Computed values

According to harmonic transition-state theory on r2SCAN+rVV10//rev-vdW-DF2, the reaction Al(CH3)3* + RhCl(CO)2* → Al(CH3)3Cl* + Rh(CO)2* on Rh(100) (remark: the same calculation in rev-vdW-DF2 missed its lab check on barriers; DFT didn't follow the whole path) has a log10 of the forward rate coefficient in s⁻¹ per surface site at 200 °C, for unit coverages of the reactants of 1.9, a log10 of the forward rate coefficient in s⁻¹ per surface site at 300 °C, for unit coverages of the reactants of 4.3, a log10 of the forward rate coefficient in s⁻¹ per surface site at 400 °C, for unit coverages of the reactants of 6.0 and a log10 of the site-normalized backward rate constant in s⁻¹ at unit coverages, 300 °C of 13.1.
According to harmonic transition-state theory on rev-vdW-DF2, CH3CH2CH2CH* → CH3CH2CH2C* + H* on Al/Cu-terminated θ-CuAl2(101) (remark: this method missed its lab check on barriers) has a log10 k_fwd (s⁻¹) at 200 °C of 1.9, a log10 k_fwd (s⁻¹) at 300 °C of 3.9, a log10 k_fwd (s⁻¹) at 400 °C of 5.2 and a log10 of the site-normalized backward rate constant in s⁻¹ at unit coverages, 300 °C of 6.7.
According to harmonic transition-state theory on rev-vdW-DF2, the reaction RuCl2(CO)3* → RuCl(CO)3* + Cl* on Al-terminated RuAl(100) precovered with 3.7 C2H5 per nm² (1.07 nm² cell) (remark: this method missed its lab check on clean surfaces' barriers; the layer rearranges into a higher form than its reference, and a lower one may exist; may be too fast, as any rise to the separated fragments isn't counted) has a log10 k_fwd (s⁻¹) at 200 °C of 6.8, a log10 k_fwd (s⁻¹) at 300 °C of 7.8, a log10 k_fwd (s⁻¹) at 400 °C of 8.6 and a log10 of the reactive uptake coefficient at 300 °C, excluding site blocking by the layer of 0.0.
According to harmonic transition-state theory on r2SCAN+rVV10//rev-vdW-DF2, the step Ru(acac)3* → Ru(CH3C(O)CHC(CH2)O)(acac)2* + H* on the (0001) face of ruthenium precovered by 5.7 CO adsorbates per nm² (1.59 nm² cell, acac: acetylacetonate) (remark: the same calculation in rev-vdW-DF2 missed its lab check on clean surfaces' barriers; may be too fast, as any rise to the separated fragments isn't counted) has a log10 k_fwd (s⁻¹) at 200 °C of 11.0, a log10 k_fwd (s⁻¹) at 300 °C of 11.4 and a log10 k_fwd (s⁻¹) at 400 °C of 11.6.
According to harmonic transition-state theory on rev-vdW-DF2, the reaction NiCp(NO)* → Ni(cyclo[CCHCHCHCH])(NO)* + H* on Si-terminated NiSi2(111) precovered with 7.8 Cl per nm² (1.15 nm² cell) (remark: this method missed its lab check on clean surfaces' barriers; an adsorbed state may be short-lived; the surface itself rearranges; the layer rearranges into a higher form than its reference, and a lower one may exist; may be too fast, as any rise to the separated fragments isn't counted) has a log10 k_fwd (s⁻¹) at 200 °C of -11.0, a log10 k_fwd (s⁻¹) at 300 °C of -7.0 and a log10 k_fwd (s⁻¹) at 400 °C of -4.2.
At the harmonic transition-state theory on r2SCAN+rVV10//rev-vdW-DF2 level, CH3CHCH2* → CH2CHCH2* + H* on Pt(111) (remark: the same calculation in rev-vdW-DF2 missed its lab check on barriers) shows a log10 k_fwd (s⁻¹) at 200 °C of 6.3, a log10 k_fwd (s⁻¹) at 300 °C of 7.4, a log10 k_fwd (s⁻¹) at 400 °C of 8.2, a log10 of the site-normalized backward rate constant in s⁻¹ at unit coverages, 300 °C of 4.2 and a log10 of the reactive sticking coefficient at 300 °C of 0.0.
At the harmonic transition-state theory on RPBE//rev-vdW-DF2 level, N2O(ads) → NO(ads) + N(ads) on MeCp-covered Ir(111) (1.9 MeCp/nm²) (1.61 nm² cell) (remark: the barrier may be too high, as the path starts above the reactants' lowest state; the reactant is unbound in this method, so this means little) shows a log10 k_fwd (s⁻¹) at 200 °C of 8.6, a log10 k_fwd (s⁻¹) at 300 °C of 9.4 and a log10 k_fwd (s⁻¹) at 400 °C of 10.0.
At the harmonic transition-state theory on optB88-vdW//rev-vdW-DF2 level, the reaction HI* + O* → OH* + I* on Si-terminated ZrSi2(021) (axes c < a < b) (remark: the same calculation in rev-vdW-DF2 missed its lab check on barriers) shows a log10 of the forward rate coefficient in s⁻¹ per surface site at 200 °C, for unit coverages of the reactants of 9.8, a log10 of the forward rate coefficient in s⁻¹ per surface site at 300 °C, for unit coverages of the reactants of 10.2, a log10 of the forward rate coefficient in s⁻¹ per surface site at 400 °C, for unit coverages of the reactants of 10.5 and a log10 of the site-normalized backward rate constant in s⁻¹ at unit coverages, 300 °C of 0.6.